rubidium potassium nickel fluoride Rb2KNiF5 in P4/mbm by PBE+U -> largest local spin magnetic moment μ_spin 1.780 μ_B